mBEEF predicts that the (001) facet of CoNi5 (space group P2/m) (slab thickness = 18.0 Å) has a magnetic moment of 0.92 Bohr magnetons per atom.
PBEsol predicts that Sr2UNiO6 (space group Fm-3m) (remark: doubtful) has a magnetic moment of 0.20 Bohr magnetons per atom.
r2SCAN predicts that TiCoRh (space group P2/c) (remark: doubtful: it relaxed to a cell whose proportions differ from the given one's by over 8%) has a magnetic moment of 0.37 Bohr magnetons per atom.
HSE06 predicts that the (311) surface of Ni3In (space group Pm-3m) (6.7 Å film) has a magnetic moment of 0.61 Bohr magnetons per atom.
LDA+U gives CrSCl (space group Pmmn) a magnetic moment of 1.00 Bohr magnetons per atom.
BEEF-vdW gives the (100) facet of Rb2VCl3F (space group Immm) (slab thickness = 10.5 Å) (remark: not the ground state) a magnetic moment of 0.43 Bohr magnetons per atom.
HISS gives the (110) facet of FePt4 (space group I4/m) (slab thickness = 4.3 Å) (remark: doubtful: the cells may be in different spin or electronic states, so their differences needn't come from the stated change) a magnetic moment of 1.16 Bohr magnetons per atom.
HSE06 predicts that the (110) surface of FeRhPdZn (space group F-43m) (8.4 Å film) has a magnetic moment of 1.05 Bohr magnetons per atom.
BEEF-vdW predicts that the (110) facet of K2PuCl6 (space group C2/m) (slab thickness = 11.7 Å) has a magnetic moment of 0.44 Bohr magnetons per atom.
r2SCAN gives the (11-20) surface of PtPdNi2 (space group R3m) (8.0 Å film) a magnetic moment of 0.63 Bohr magnetons per atom.
HSE06 gives a (110)-oriented film of Mg2Sc3Ni2 (about 11 Å thick, orientation given in the ordered crystal's axes, with lithium in place of the outermost magnesium) a magnetic moment of 0.10 Bohr magnetons per atom.
r2SCAN gives Ni3Fe2Pt (space group P1) a magnetic moment of 1.42 Bohr magnetons per atom.
HSE06 gives monoclinic wolframite-type CuWO4 (space group P2/c) (remark: not the ground state) a magnetic moment of 0.17 Bohr magnetons per atom.
PBEsol+SOC gives a (001)-oriented film of Ba2CoN2 (with a thickness of about 13 Å, orientation given in the ordered crystal's own axes) a magnetic moment of 0.20 Bohr magnetons per atom.
PBEsol gives MnZn11Ga (space group Cm) a magnetic moment of 0.13 Bohr magnetons per atom.
HSE06 predicts that a (100)-oriented film of CuFeSb (~8 Å thick, outermost Cu replaced by Mn) has a magnetic moment of 1.65 Bohr magnetons per atom.
HSE06 gives PuSF (space group P4/nmm) a magnetic moment of 1.67 Bohr magnetons per atom.
PBEsol predicts that the (001) facet of Fe3Co2 (space group I4/mmm) (slab thickness = 7.0 Å) has a magnetic moment of 2.46 Bohr magnetons per atom.
r2SCAN predicts that WMo2Cr (space group F-43m) (remark: doubtful) has a magnetic moment of 0.11 Bohr magnetons per atom.
HSE06 gives the (010) facet of VGaO3 (space group Cmcm) (slab thickness = 12.1 Å) (remark: not the ground state) a magnetic moment of 0.40 Bohr magnetons per atom.
PBEsol predicts that Fe4Pt3CuNi (space group Cm) has a magnetic moment of 1.42 Bohr magnetons per atom.
HSE06 gives Ir6CoGa5 (space group Immm) a magnetic moment of 0.23 Bohr magnetons per atom.
HSE06 gives a (001) film of Ir2O2F3 (about 11 Å thick (on the ordered crystal's own axes), with Cl for the outermost F) a magnetic moment of 0.14 Bohr magnetons per atom.
r2SCAN predicts that Mn2Fe3Ni3 (space group P4mm) has a magnetic moment of 2.23 Bohr magnetons per atom.